* amorphous 3:2:1 indium-gallium-zinc oxide, O atom (bonded to 2 In and 1 Zn; to 2 In, 1 Ga and 1 Zn without the defect; 3.29 Å from the defect) at interstitial H (charge -1; as a hydroxyl; nearest metals Ga at 2.5 Å, In at 2.6 Å, Zn at 2.6 Å, Zn at 3.0 Å and In at 3.1 Å): r2SCAN meta-GGA (remark: such values missed their lab check; a learned potential made the glass; it may ionize in a larger cell; metals trap two of the electrons, and in HSE06 such forms are almost never as stable as charge +1; includes a lasting rearrangement of the glass) ¹⁷O QCC (C_Q) 3.55 MHz, η (EFG) 0.23